First-principles data

Q: What does rev-vdW-DF2 give for the reaction Ru(acac)2(CO)2* → Ru(acac)2(CO)* + CO* on Ru(10-15) precovered with 8.9 H per nm² (1.69 nm² cell, acac: acetylacetonate)?
A: The TS Ru···C distance (bond cleavage) is 2.67 angstrom, the modulus of the imaginary harmonic frequency of the transition structure on a rigid slab is 46 cm-1, the net adsorbate charge at the transition state from Bader analysis is -0.67 e and the ZPVE correction to the forward barrier height is -0.01 eV.